1. RbLi2ScSb2 (space group P-3m1): LDA bulk modulus 36 GPa
2. ordered GaP0.25As0.25Sb0.5 (space group Pmm2), +1.5% strain along [010], no Poisson relaxation: r2SCAN calculated band gap 0.27 eV
3. ordered In0.4Ga0.4Al0.2As (space group R3m): PET-OMat-S (machine-learned potential) volume 26.1 Å³ per atom
4. Sr2MgAu (space group Amm2): HSE06 calculated band gap 0.00 eV
5. LaRuRhP2 (space group I-4m2): PBEsol resistivity times mean free path, ρλ (in the basal plane) 20.57 10⁻¹⁶ Ω m², resistivity times mean free path, ρλ (along c) 15.74 10⁻¹⁶ Ω m², Poisson's ratio (Hill average) 0.290, longitudinal speed of sound in a polycrystal 5.167 km/s, transverse speed of sound in a polycrystal 2.810 km/s, elastic Debye temperature 361.3 K
6. CaMgSe2 (space group R3m): vdW-DF-C09 volume 23.1 Å³ per atom
7. Hf2CSe (space group R-3m): PBEsol+SOC calculated band gap 0.00 eV
8. C5Ge4Si3 (space group P3m1): HSE06 density of states within about 0.4 eV of the Fermi level 0.118 states/eV per atom
9. CuCdSn2Sb4 (space group I-4): HSE06 calculated band gap 0.00 eV
10. ordered Zr0.5Ti0.5SeTe (space group P2/m): LDA volume 23.8 Å³ per atom
11. CaAlF6 (space group Fm-3m), +0.75% axial strain in the [111] direction: vdW-DF-cx density of states within about 0.2 eV of the Fermi level 1.419 states/eV per atom, energy relative to the unstrained cell 0.055 meV/atom, uniaxial stress, positive in tension 0.132 GPa
12. ScAlWO6 (space group P-31c): BEEF-vdW (remark: doubtful) mean electron effective mass 1.14 electron masses
13. TaPd6In (space group P4/mmm): r2SCAN formation energy -0.54 eV per atom
14. Pb2CdSnSe4 (space group P2/m): MACE-MPA-0 (machine-learned potential) bulk modulus 46 GPa
15. Mg3La2Cu (space group Pmm2): LDA density of states within about 0.4 eV of the Fermi level 0.889 states/eV per atom
16. AgCuZnSnTe4 (space group I-4): PBEsol bulk modulus 50 GPa
17. Fr2AsOCl4F (space group I4mm): PBEsol mean electronic relative permittivity 2.917, long-wavelength refractive index (mean over directions) 1.708, birefringence (extraordinary less ordinary index) -0.084
18. Mg5ZnO6 (space group P-4m2): optPBE-vdW volume 14.9 Å³ per atom
19. LaAgZnIn (space group F-43m): MACE-MPA-0 (machine-learned potential) shear modulus (Hill average) 23.43 GPa, Young's modulus (Hill average) 61.98 GPa, elastic constant C11 85.68 GPa, elastic constant C12 44.61 GPa, elastic constant C44 25.59 GPa, Poisson's ratio (Hill average) 0.323
20. ScCo2Pb (space group Fm-3m): PBEsol elastic constant C12 108.4 GPa, elastic constant C44 82.48 GPa, largest spin moment on one atom 0.664 μB, Poisson's ratio (Hill average) 0.293, longitudinal speed of sound in a polycrystal 4.782 km/s, transverse speed of sound in a polycrystal 2.586 km/s
21. Cd2Zn3SeTe4 (space group R3m): r2SCAN hole mass (harmonic mean over directions) 0.302 m_e
22. SrZn5 (space group P6/mmm): SOGGA11 density of states within about 0.2 eV of the Fermi level 0.386 states/eV per atom
23. Ge6Se2Te3S (space group C2): r2SCAN (remark: doubtful) hole mass (harmonic mean over directions) 0.127 m_e
24. Cs4InF5 (space group I4): PBEsol volume 25.0 Å³ per atom